DFT results

At the r2SCAN+rVV10 level, the 180° domain wall on the (10$\bar{1}$0) plane in wurtzite Al$_{0.574}$Mg$_{0.213}$Hf$_{0.213}$N (zigzag-type IDB*, one random solid-solution snapshot, N = 216 sites) (remark: not checked against measurements) shows an E$_{DW}$ of 187 mJ/m² and a mean barrier for sideways motion of the flat domain wall by one step of 243 mJ/m².

According to ωB97M-V/SMD//B3LYP-D4, the first transition state in the aqueous oxidation of the Si-Si bond of Si(GeH3)(SiH3)(OH)-SiH3 (a cluster model of SiGe) by peracetic acid (3 further explicit waters, etchant at 1 mol/L, multistep oxidation; at this point: Si-O forms and 2 H transfers) has a WBI of the Si–Si bond to the leaving group of 0.93, an IAO atomic charge at the Si centre of 0.65 e, an IAO partial charge of the leaving silicon atom of 0.33 e and a Si-O Wiberg bond order (forming bond) of 0.24.

According to LC-ωPBE-D3(BJ)/SMD//B3LYP-D4, the Ge–H oxidation reaction of GeH(GeH$_3$)(OH)-H (a model cluster for germanium) with the HO$_2$⁻ ion in aqueous solution (3 more waters included explicitly, 1 mol dm⁻³ etchant, oxidation proceeds stepwise) (remark: this method missed its lab check; the change with temperature is unreliable; ωB97M-V's barriers for Ge and SiGe are far above those from measured etch rates) has a log10 of the Eyring rate constant per bond (s⁻¹) at 80 °C and 1 M etchant of -8.7.

At the optB88-vdW//r2SCAN+rVV10 level, pentakis(dimethylamido)tantalum adsorbed on a full inhibitor layer of acetic acid (bound by AcOH → C2H3O2* + ½ H2; 7.6 per nm²) on bare Ru(0001) (1.57 nm² cell) (remark: not checked against measurements) shows an energy of molecular adsorption, with negative values meaning bound of -0.84 eV.

According to unimolecular rate theory on CCSD(T)//PBE0-D3(BJ), gaseous WO3 (p = 10 Pa, p(N$_2$) = 100 Pa) (remark: the same calculation in ωB97M-V missed its lab check on main-group rates; the fastest channel needs a change of spin, so may be far slower) has a lg(k$_{upper}$ / s⁻¹) at 100 °C, one-step unimolecular decomposition, sum over channels of -66.4, a lg(k$_{upper}$ / s⁻¹) at 200 °C, one-step unimolecular decomposition, sum over channels of -49.6, a lg(k$_{upper}$ / s⁻¹) at 300 °C, one-step unimolecular decomposition, sum over channels of -38.8 and a lg(k$_{upper}$ / s⁻¹) at 400 °C, one-step unimolecular decomposition, sum over channels of -31.2.

According to r2SCAN ΔSCF, an In atom (with a share of the trapped electrons; neighbours O at 2.10, 2.15, 2.18 and 2.33 Å; nearest metal In at 3.04 Å; 5.82 Å from the defect) at interstitial H (charge -1; as a hydroxyl; nearest metals Ga at 2.4 Å, In at 2.6 Å, In at 2.7 Å, In at 2.8 Å and In at 3.2 Å) in amorphous 4:1:1 indium-gallium-zinc oxide (remark: not checked against measurements; a learned potential made the glass; metals trap two of the electrons, and in HSE06 such forms are almost never as stable as charge +1; includes a lasting rearrangement of the glass; without the cell's charged background, about 0.2 eV higher per unit of positive charge) has a XPS chemical shift ΔE$_b$ of the In 3d level relative to its mean in the defect-free film of -0.45 eV.

At the G₀W₀@r2SCAN + r2SCAN relaxation energies level, Cd replacing Sn in rutile SnO$_2$ (remark: the host's gap may be too narrow; the carriers probably lie mostly on the host's atoms; not converged with the cell's size; not checked against measurements) shows a transition level ε(-/2-) measured from the VBM of 1.43 eV.

At the r2SCAN on HSE06 geometries level, the B-B pair (B$_\text{Si}$–B$_\text{Si}$) in low quartz (SiO$_2$) (charge -1, spin 1/2, about C1 symmetry, nucleus: O with 1 B at 1.43 Å and 1 Si at 1.59 Å, 2.39 Å from the atom with the most spin) (remark: in a test radical the isotropic part was over 25% off the all-electron value) shows an isotropic ¹⁷O HFCC of -7.99 MHz and a uniaxial hyperfine constant b of the oxygen-17 nucleus (A∥ = a + 2b) of -13.0 MHz.

At the r²SCAN level, a Zn atom (with a share of the trapped electrons; neighbours O at 1.94, 2.03 and 2.07 Å; nearest metal Zn at 2.59 Å; 4.35 Å from the defect) at interstitial H (charge -1; as a hydroxyl; nearest metals Zn at 2.3 Å, Zn at 2.4 Å, Ga at 2.6 Å, Ga at 2.6 Å and Ga at 2.9 Å) in amorphous Ga-Zn mixed oxide with a molar Ga-to-Zn ratio of 1:2 (remark: such values missed their lab check; a learned potential made the glass; metals trap two of the electrons, and in HSE06 such forms are almost never as stable as charge +1) shows a ⁶⁷Zn quadrupolar coupling constant C_Q of 21.9 MHz and an asymmetry η$_Q$ of the quadrupole coupling tensor of 0.51.

At the LAK on r2SCAN geometries level, the 96 O atoms in amorphous InGaZnO4 of low density (5.53 g/cm³) (defect-free, quenched sample 4) (remark: such values missed their lab check; a learned potential made the glass) shows an avg. ¹⁷O QCC magnitude (C_Q, all sites) of 3.72 MHz, an average absolute ¹⁷O NQCC (C_Q) across the 60 sites bonded to 3 metal cations of 4.43 MHz and an average absolute ¹⁷O NQCC (C_Q) across the 33 sites bonded to 4 metal cations of 2.48 MHz.

According to r2SCAN+rVV10, cerium-doped Pca2_1 HfO$_2$ (6.25% of cation sites) with the dopants filling neighbouring cation planes perpendicular to the polar c axis successively (polar–spacer layer exchange pathway, uniform ferroelectric switching in a Hf$_{30}$Ce$_2$O$_{64}$ supercell at zero stress) has a mean anion–cation relative displacement of 0.558 Å and an average dynamical charge per anion along the switching path of -1.94 e.

According to HSE06-D3(BJ)//r2SCAN+rVV10 with a CCSD(T) cluster correction, the etch step (*Si)3Si• + SF4(g) → (*Si)3SiF + SF3(g) (the dangling bond taking F from SF4) on H-Si(111) surface with each top Si atom singly terminated (in-plane cell area of 1.15 nm²) (remark: not checked against measurements) has an adsorption energy ΔE$_{ads}$ of the unreacted species (more negative = more strongly bound) of -0.23 eV.